DFT results

Crystal & Space group & System & Theory & ΔEc vs rutile TiO₂ (HSE06, most stable face) [eV] & Energy barrier for hole transfer from rutile-phase TiO₂ calculated with HSE06 [eV] & min(CBO, VBO) with respect to rutile TiO₂ (HSE06) [eV] \\
\hline
Ga₂Cu₂Te₃Se(111̄) & C2, #5 & against: TiO2 & band alignment (HSE06, as a correction to r2SCAN+rVV10) & 1.01 & -3.07 & -3.07 \\
PbSrS₄(001) & P4/nbm, #125 & against: TiO2 & band alignment (HSE06, as a correction to r2SCAN+rVV10) & 2.92 & -4.43 & -4.43 \\
BaThS4 & P21 & (100) surface, against: TiO2 & band alignment (HSE06, as a correction to r2SCAN+rVV10) & 0.98 & -2.63 & -2.63 \\
YNaS₄(001) & P4/nbm, #125 & against: TiO2 & band alignment (HSE06, as a correction to r2SCAN+rVV10) & 4.32 & -5.82 & -5.82 \\
WAlO₄(201̄) & C2/m, #12 & against: TiO2 & band alignment (HSE06, as a correction to r2SCAN+rVV10) & -0.52 & -0.52 & -0.52 \\
YLaS₄(100) & P2₁, #4 & against: TiO2 & band alignment (HSE06, as a correction to r2SCAN+rVV10) & 0.04 & -2.38 & -2.38 \\
Al₂Ga₂Ge₃SiSe₄(0001) & R3m, #160 & against: TiO2 & band alignment (HSE06, as a correction to r2SCAN+rVV10) & 1.07 & -3.11 & -3.11 \\
sulvanite-type Cu3VTe4 & P-43m & (100) surface, against: TiO2 & band alignment (HSE06, as a correction to r2SCAN+rVV10) & 1.42 & -3.71 & -3.71 \\